{"formula": "Li₂GeTeO₆", "sg": "R3, no. 146", "case": "under biaxial strain of -1% in the (11-20) plane", "xc": "PBE", "remark": "doubtful", "directional harmonic mean hole mass ⟨1/mh*⟩⁻¹ [m₀]": 2.013, "strain energy per atom [meV atom⁻¹]": 2.265}
{"formula": "rock-salt RbBr", "sg": "Fm-3m", "case": "at 4 GPa", "xc": "LDA", "directional harmonic mean hole mass ⟨1/mh*⟩⁻¹ [m₀]": 1.002}
{"formula": "SiO2", "sg": "Fd-3m", "case": "+3.6% uniaxial strain along [001], other dimensions held", "xc": "GLLB-SC", "remark": "doubtful", "directional harmonic mean hole mass ⟨1/mh*⟩⁻¹ [m₀]": 1.353}
{"formula": "TiSi2O6", "sg": "C2", "case": "-0.75% biaxial strain in the (001) plane", "xc": "RPBE", "directional harmonic mean hole mass ⟨1/mh*⟩⁻¹ [m₀]": 2.886, "strain energy per atom [meV atom⁻¹]": 0.359, "mean biaxial stress (tension positive) [GPa]": -0.520}
{"formula": "Li₇VO₆", "sg": "R3, no. 146", "xc": "PBEsol", "directional harmonic mean hole mass ⟨1/mh*⟩⁻¹ [m₀]": 1.074, "Hill-averaged shear modulus GH [GPa]": 51.78, "isotropic Young's modulus in the Voigt–Reuss–Hill (VRH) scheme [GPa]": 132.4, "elastic modulus C11 [GPa]": 160.9, "elastic modulus C12 [GPa]": 76.96}
{"formula": "LuIn₂GaO₆", "sg": "R3, no. 146", "xc": "PBEsol", "directional harmonic mean hole mass ⟨1/mh*⟩⁻¹ [m₀]": 2.529}
{"formula": "Hf₂ZrO₆", "sg": "I4/mmm, no. 139", "xc": "PBEsol", "remark": "doubtful", "directional harmonic mean hole mass ⟨1/mh*⟩⁻¹ [m₀]": 0.706}
{"formula": "Ge2As2Te5", "sg": "P-3m1", "case": "+1.6% biaxial strain in the (0001) plane", "xc": "rSCAN", "remark": "doubtful: the gap is so narrow that the bands may be inverted", "directional harmonic mean hole mass ⟨1/mh*⟩⁻¹ [m₀]": 0.079}
{"formula": "ordered In₀.₅Ga₀.₅AlS₃", "sg": "R3, no. 146", "xc": "PBEsol", "directional harmonic mean hole mass ⟨1/mh*⟩⁻¹ [m₀]": 0.629}
{"formula": "Si₂As₂O", "sg": "Cmc2₁, no. 36", "case": "constrained to the Si₂P₂O lattice", "xc": "PBE", "directional harmonic mean hole mass ⟨1/mh*⟩⁻¹ [m₀]": 0.432}
{"formula": "W4SeS7", "sg": "Cm", "xc": "PBE+D3(BJ)", "directional harmonic mean hole mass ⟨1/mh*⟩⁻¹ [m₀]": 0.663}
{"formula": "brannerite cadmium metavanadate", "case": "under biaxial strain of +2% in the (010) plane", "xc": "r2SCAN+rVV10", "directional harmonic mean hole mass ⟨1/mh*⟩⁻¹ [m₀]": 1.222}